| Compound | Symmetry | Method | Result |
|---|---|---|---|
| Cs<sub>3</sub>Sb<sub>3</sub>Sn | Cm | r2SCAN+rVV10 | tin 5s density of states at the Fermi energy per eV per tin atom 0.003; tin 5p density of states at the Fermi energy per eV per tin atom 0.010; antimony 5s density of states at the Fermi energy per eV per antimony atom 0.005; antimony 5p density of states at the Fermi energy per eV per antimony atom 0.034 |
| AgRbS<sub>3</sub>Th | Cmcm | r2SCAN+rVV10 | cell volume per atom 26.8 A^3/atom |
| Pd<sub>2</sub>Sc<sub>2</sub>Zn<sub>3</sub> | C2/m | DFT-r2SCAN | incompressibility 109 GPa |
| C<sub>2</sub>Nb<sub>4</sub>SbSn | P-6m2 | DFT-r2SCAN | E<sub>form</sub> -0.48 eV/atom |
| GePdSc<sub>2</sub> | Fm-3m | DFT-r2SCAN | wavelength of the dip in reflectivity 470 nm; reflectivity at the dip 34 % |
| Al<sub>3</sub>RuSc | Pm-3m | DFT-r2SCAN | real part of the dielectric function at 633 nm 1.8; dielectric loss factor ε″ at 633 nm wavelength 22 |
| P<sub>4</sub>Ru<sub>6</sub>Zn | P-6m2 | DFT-r2SCAN | d<sub>NN</sub>(Ru–P) 2.29 Å; d<sub>NN</sub>(Zn–P) 2.86 Å |
| C<sub>12</sub>H<sub>17</sub>NS | P2<sub>1</sub> | r2SCAN+rVV10 | Bader partial charge averaged over C sites 0.03 e; Bader partial charge averaged over H sites 0.05 e; Bader partial charge averaged over N sites -1.17 e; Bader partial charge averaged over S sites -0.01 e |